Ba2Au3In4Bi (P-4m2, #115) by r2SCAN → unscreened Drude plasma frequency ħω_p 3.30 eV, lowest of the three principal unscreened plasma energies 1.87 eV, lowest plasmon excitation energy 10.36 eV, localised surface plasmon Q factor (−ε1/ε2) for 633 nm light 0.26, solar absorptance αs (opaque) 38 %, luminous transmittance T_lum for a 10 nm thin film 27 %
ScZrNi2Sn2 (R3m, #160) by r2SCAN → unscreened Drude plasma frequency ħω_p 2.57 eV, lowest of the three principal unscreened plasma energies 2.19 eV, lowest plasmon excitation energy 14.95 eV, solar absorptance αs (opaque) 56 %, luminous transmittance T_lum for a 10 nm thin film 30 %, bandwidth of hyperbolic dispersion 0.00 eV
Ti2Nb2Rh (I4/mmm, #139) by r2SCAN → unscreened Drude plasma frequency ħω_p 5.27 eV, lowest of the three principal unscreened plasma energies 3.07 eV, lowest plasmon excitation energy 10.99 eV, localised surface plasmon Q factor (−ε1/ε2) for 633 nm light 0.37, solar absorptance αs (opaque) 33 %, luminous transmittance T_lum for a 10 nm thin film 18 %
YIrPdSi2 (I-4m2, #119) by r2SCAN → unscreened Drude plasma frequency ħω_p 3.88 eV, lowest of the three principal unscreened plasma energies 3.54 eV, lowest plasmon excitation energy 16.82 eV, localised surface plasmon Q factor (−ε1/ε2) for 633 nm light 0.27, solar absorptance αs (opaque) 42 %, luminous transmittance T_lum for a 10 nm thin film 30 %
La4Sb2TeS (Imma, #74) by r2SCAN+rVV10 → unscreened Drude plasma frequency ħω_p 3.33 eV, lowest of the three principal unscreened plasma energies 3.19 eV, lowest plasmon excitation energy 1.26 eV, spectral width of the transmission window above the plasmon 0.00 eV, solar absorptance αs (opaque) 62 %, luminous transmittance T_lum for a 10 nm thin film 50 %
Ta5W4Ru (P4/mmm, #123) by r2SCAN → unscreened Drude plasma frequency ħω_p 5.78 eV, lowest of the three principal unscreened plasma energies 4.61 eV, localised surface plasmon Q factor (−ε1/ε2) for 633 nm light 0.16, solar absorptance αs (opaque) 37 %, luminous transmittance T_lum for a 10 nm thin film 22 %, bandwidth of hyperbolic dispersion 0.00 eV
Hf3Rh4Cu (Pmmm, #47) by r2SCAN → unscreened Drude plasma frequency ħω_p 4.24 eV, lowest of the three principal unscreened plasma energies 3.41 eV, lowest plasmon excitation energy 12.53 eV, solar absorptance αs (opaque) 47 %, luminous transmittance T_lum for a 10 nm thin film 21 %, bandwidth of hyperbolic dispersion 0.00 eV
Zr3Zn4Sn2 (C2/m, #12) by r2SCAN → unscreened Drude plasma frequency ħω_p 2.41 eV, lowest of the three principal unscreened plasma energies 1.79 eV, lowest plasmon excitation energy 15.50 eV, solar absorptance αs (opaque) 48 %, luminous transmittance T_lum for a 10 nm thin film 26 %, bandwidth of hyperbolic dispersion 0.00 eV
La2Cu4Ga3Ge (P-4m2, #115) by r2SCAN → unscreened Drude plasma frequency ħω_p 4.46 eV, lowest of the three principal unscreened plasma energies 3.24 eV, lowest plasmon excitation energy 13.37 eV, localised surface plasmon Q factor (−ε1/ε2) for 633 nm light 0.36, solar absorptance αs (opaque) 38 %, luminous transmittance T_lum for a 10 nm thin film 30 %
La2Rh5Sb2 (P4/mmm) by r2SCAN → unscreened Drude plasma frequency ħω_p 3.25 eV, lowest plasmon excitation energy 12.01 eV, localised surface plasmon Q factor (−ε1/ε2) for 633 nm light 0.18, solar absorptance αs (opaque) 41 %, luminous transmittance T_lum for a 10 nm thin film 28 %, bandwidth of hyperbolic dispersion 0.00 eV
Pd8InSb2 (C2/m, #12) by r2SCAN → unscreened Drude plasma frequency ħω_p 4.58 eV, lowest of the three principal unscreened plasma energies 4.07 eV, localised surface plasmon Q factor (−ε1/ε2) for 633 nm light 0.32, solar absorptance αs (opaque) 37 %, luminous transmittance T_lum for a 10 nm thin film 26 %, bandwidth of hyperbolic dispersion 0.00 eV
LaZr2 (Cmcm, #63) by r2SCAN → unscreened Drude plasma frequency ħω_p 2.63 eV, lowest of the three principal unscreened plasma energies 1.51 eV, lowest plasmon excitation energy 11.95 eV, localised surface plasmon Q factor (−ε1/ε2) for 633 nm light 0.34, solar absorptance αs (opaque) 33 %, luminous transmittance T_lum for a 10 nm thin film 18 %